DFT results

The reaction Ru(tmm)(CO)3 → Ru(tmm)(CO)2* + CO* (Ru(tmm)(CO)3 = tricarbonyl(trimethylenemethane)ruthenium) at a full inhibitor layer of ethanol (bound by EtOH → C2H5O* + ½ H2; 4.7 per nm²), less one molecule per cell, on bare (111) face of copper (1.48 nm² cell, gas at 10 Pa) was studied in transition-state theory on r2SCAN+rVV10 (remark: not checked against measurements; from a constrained structure, not a true saddle; the inhibitors move aside, over an unknown barrier; the top may be a constrained point on the way into the layer; with estimated vibrations), where its Arrhenius activation energy at 250 °C, relative to the adsorbed state equals 0.90 eV, its log10 of the prefactor of the reaction from the adsorbed state in s⁻¹ at 250 °C equals 13.6, its log10 k_fwd (k_fwd in s⁻¹, adsorbed reactant) at 250 °C equals 4.9, its decadic logarithm of the reverse reaction rate constant, k in s⁻¹, at 250 °C equals 3.5 and its log₁₀ of the forward reaction rate per surface site (s⁻¹) at 250 °C, back reaction ignored equals -3.8.
Within transition-state theory on rev-vdW-DF2//r2SCAN+rVV10, the reaction C3H9OSi* + H2O → C3H10OSi + OH* at a full inhibitor layer of methoxytrimethylsilane (bound by SiMe3(OMe) + H* → SiC3H9* + CH4O; 2.5 per nm²) on amorphous HfO2 with 6.7 OH per 100 Å² of surface (1.19 nm² cell, gas at 10 Pa) (remark: r2SCAN+rVV10 missed its lab check on layers' densities and losses; one patch of a glass that a learned potential made) is found to have an Arrhenius activation energy at 250 °C, relative to the adsorbed state of 0.88 eV, a log10 k_fwd (k_fwd in s⁻¹, adsorbed reactant) at 250 °C of 3.9, a decadic logarithm of the reverse reaction rate constant, k in s⁻¹, at 250 °C of 9.0, an EA (Arrhenius) for volatile product desorption at 250 °C of 0.51 eV, a log10 of the desorption rate constant of the gaseous product in s⁻¹ at 250 °C of 12.2 and a log10 of the reactive uptake coefficient at 250 °C of -5.4.
The reaction [C4H10O3P]H* + Hf(OtBu)4 → [C4H10O3P]Hf(OtBu)3* + tBuOH (Hf(OtBu)4 = tetrakis(tert-butoxo)hafnium) at a full inhibitor layer of butylphosphonic acid (bound by BuPO3H2 → PC4H10O3* + ½ H2; 5.7 per nm²) on bare (0001) face of ruthenium (1.57 nm² cell, gas at 10 Pa) was studied in transition-state theory on optB88-vdW//r2SCAN+rVV10 (remark: not checked against measurements; from a constrained structure, not a true saddle; its electronic state is in doubt; the reference layer relaxed to a lower form; with estimated vibrations), where its Arrhenius activation energy at 250 °C, relative to the adsorbed state equals 4.86 eV, its log10 k_fwd (k_fwd in s⁻¹, adsorbed reactant) at 250 °C equals -35.1 and its log10 of the reactive uptake coefficient at 250 °C equals -45.3.
Within transition-state theory on optB88-vdW//r2SCAN+rVV10, the reaction O-H* + SiMe3(NEt2) → O-SiMe3* + HNEt2 (SiMe3(NEt2) = (diethylamino)trimethylsilane) on amorphous Al2O3 with 7.2 OH per 100 Å² of surface (1.11 nm² cell, gas at 10 Pa) (remark: r2SCAN+rVV10 missed its lab check on sticking probabilities; one patch of a glass that a learned potential made; the slab has a lower form) is found to have an Arrhenius activation energy at 250 °C, relative to the adsorbed state of 0.97 eV, a log10 k_fwd (k_fwd in s⁻¹, adsorbed reactant) at 250 °C of 1.7, a decadic logarithm of the reverse reaction rate constant, k in s⁻¹, at 250 °C of -2.2 and a log10 of the reactive uptake coefficient at 250 °C of -5.9.
The reaction Si(nBu)(OH)3 → C4H11O3Si* + H* (by O-H scission, opening one of the surface's Si-N bonds; Si(nBu)(OH)3 = butyltrihydroxysilane) on amorphous Si3N4 with 4.3 NH2 and 4.3 NH per nm² (1.16 nm² cell, gas at 10 Pa) was studied in transition-state theory on ωB97M-V//r2SCAN+rVV10 (remark: r2SCAN+rVV10 missed its lab check on sticking probabilities; crowded by its periodic images; its edge-sharing tetrahedra may be unusually reactive; one patch of a glass that a learned potential made; the slab has a lower form), where its Arrhenius activation energy at 250 °C, relative to the adsorbed state equals 1.07 eV, its log10 k_fwd (k_fwd in s⁻¹, adsorbed reactant) at 250 °C equals 2.0, its decadic logarithm of the reverse reaction rate constant, k in s⁻¹, at 250 °C equals -2.7 and its log₁₀ of the forward reaction rate per surface site (s⁻¹) at 250 °C, back reaction ignored equals -1.2.
Within transition-state theory on ωB97M-V//r2SCAN+rVV10, the reaction O-H* + RuCp2 → O-Ru(C5H5)* + CpH (RuCp2 = bis(cyclopentadienyl)ruthenium) at a full inhibitor layer of bis(dimethylamino)dimethylsilane (bound by SiMe2(NMe2)2 + H* → SiC4H12N* + C2H7N; 2.1 per nm²) on amorphous SiO2 with 4.1 OH per 100 Å² of surface (1.45 nm² cell, gas at 10 Pa) (remark: not checked against measurements; an unconfirmed saddle; one patch of a glass that a learned potential made; the slab has a lower form; with estimated vibrations) is found to have an Arrhenius activation energy at 250 °C, relative to the adsorbed state of 2.55 eV, a log10 k_fwd (k_fwd in s⁻¹, adsorbed reactant) at 250 °C of -13.0, a decadic logarithm of the reverse reaction rate constant, k in s⁻¹, at 250 °C of 6.1 and a log10 of the reactive uptake coefficient at 250 °C of -22.5.
The reaction Mo(PhEt)2 → C16H19Mo* + H* (by C-H scission; Mo(PhEt)2 = bis(ethylbenzene)molybdenum) at a full inhibitor layer of 3-hexyne (bound by hexyne → C6H9* + ½ H2; 3.4 per nm²) on bare W(110) (1.48 nm² cell, gas at 10 Pa) was studied in transition-state theory on r2SCAN+rVV10 (remark: not checked against measurements; with estimated vibrations), where its Arrhenius activation energy at 250 °C, relative to the adsorbed state equals 1.64 eV, its log10 of the prefactor of the reaction from the adsorbed state in s⁻¹ at 250 °C equals 11.6, its log10 k_fwd (k_fwd in s⁻¹, adsorbed reactant) at 250 °C equals -4.2 and its decadic logarithm of the reverse reaction rate constant, k in s⁻¹, at 250 °C equals 7.2.
Within transition-state theory on optB88-vdW//r2SCAN+rVV10, the reaction MoO2Cl2 → MoO2Cl* + Cl* at a full inhibitor layer of trimethoxy(phenyl)silane (bound by SiPh(OMe)3 → SiC8H11O2* + CH3O*; 1.1 per nm²), less one molecule per cell, on clean TiN(100) surface (1.78 nm² cell, gas at 10 Pa) (remark: not checked against measurements; with estimated vibrations) is found to have an Arrhenius activation energy at 400 °C, relative to the adsorbed state of 0.68 eV, a log10 k_fwd (k_fwd in s⁻¹, adsorbed reactant) at 400 °C of 8.1, a decadic logarithm of the reverse reaction rate constant, k in s⁻¹, at 400 °C of 9.6 and a log₁₀ of the forward reaction rate per surface site (s⁻¹) at 400 °C, back reaction ignored of 4.2.
The reaction MoO2Cl* + H2 → MoHO2* + HCl on hydroxylated monoclinic ZrO2(-111), with 4.5 bridging OH per nm², carrying the product of O-H* + MoO2Cl2 → O-MoO2Cl* + HCl (1.33 nm² cell, gas at 10 Pa) was studied in transition-state theory on rev-vdW-DF2//r2SCAN+rVV10 (remark: not checked against measurements; the precursor's own reaction is doubtful), where its Arrhenius activation energy at 250 °C, relative to the adsorbed state equals 1.66 eV, its log10 k_fwd (k_fwd in s⁻¹, adsorbed reactant) at 250 °C equals -4.3, its decadic logarithm of the reverse reaction rate constant, k in s⁻¹, at 250 °C equals 10.8 and its log10 of the reactive uptake coefficient at 250 °C equals -17.7.
The reaction O-H* + Ru(EtCp)2 → O-Ru(EtCp)* + EtCpH (Ru(EtCp)2 = bis(ethylcyclopentadienyl)ruthenium) at a full inhibitor layer of ethanol (bound by EtOH + OH* → C2H5O* + H2O; 4.1 per nm²), less one molecule per cell, on amorphous TiO2 with 4.1 OH per 100 Å² of surface (1.46 nm² cell, gas at 10 Pa) was studied in transition-state theory on optB88-vdW//r2SCAN+rVV10 (remark: not checked against measurements; an unconfirmed saddle; one patch of a glass that a learned potential made; with estimated vibrations), where its Arrhenius activation energy at 250 °C, relative to the adsorbed state equals 2.08 eV, its log10 k_fwd (k_fwd in s⁻¹, adsorbed reactant) at 250 °C equals -7.3, its decadic logarithm of the reverse reaction rate constant, k in s⁻¹, at 250 °C equals 5.0 and its log10 of the reactive uptake coefficient at 250 °C equals -18.6.
The reaction Si(OH)(OtBu)3 → Si(OH)(OtBu)2* + OtBu* (Si(OH)(OtBu)3 = tris(tert-butoxy)(hydroxy)silane) on bare (110) face of molybdenum (1.12 nm² cell, gas at 10 Pa) was studied in transition-state theory on optB88-vdW//r2SCAN+rVV10 (remark: r2SCAN+rVV10 missed its lab check on sticking probabilities; crowded by its periodic images; the adsorbed molecule has a nearly broken bond; with estimated vibrations), where its Arrhenius activation energy at 250 °C, relative to the adsorbed state equals 0.17 eV and its log10 k_fwd (k_fwd in s⁻¹, adsorbed reactant) at 250 °C equals 11.0.
The reaction O-H* + MoO2Cl2 → O-MoO2Cl* + HCl at a full inhibitor layer of ethanol (bound by EtOH + OH* → C2H5O* + H2O; 3.4 per nm²), less one molecule per cell, on W native oxide, modeled as a-WO3 with 4.1 OH/nm² (1.46 nm² cell, gas at 10 Pa) was studied in transition-state theory on r2SCAN+rVV10 (remark: not checked against measurements; from a constrained structure, not a true saddle; one patch of a glass that a learned potential made; with estimated vibrations), where its Arrhenius activation energy at 400 °C, relative to the adsorbed state equals 0.62 eV, its log10 of the prefactor of the reaction from the adsorbed state in s⁻¹ at 400 °C equals 13.2, its log10 k_fwd (k_fwd in s⁻¹, adsorbed reactant) at 400 °C equals 8.6, its decadic logarithm of the reverse reaction rate constant, k in s⁻¹, at 400 °C equals 10.3 and its log10 of the reactive uptake coefficient at 400 °C equals -3.9.
The reaction GeH4 → GeH3* + H* (opening one of the surface's Si-Si bonds) on H-passivated Si(100)-2×1 with each dimer atom bonded to one H (1.18 nm² cell, gas at 10 Pa) was studied in transition-state theory on r2SCAN+rVV10 (remark: this method missed its lab check on sticking probabilities), where its Arrhenius activation energy at 250 °C, relative to the adsorbed state equals 2.27 eV, its log10 of the prefactor of the reaction from the adsorbed state in s⁻¹ at 250 °C equals 12.5, its log10 k_fwd (k_fwd in s⁻¹, adsorbed reactant) at 250 °C equals -9.4, its decadic logarithm of the reverse reaction rate constant, k in s⁻¹, at 250 °C equals -10.2 and its log10 of the reactive uptake coefficient at 250 °C equals -22.7.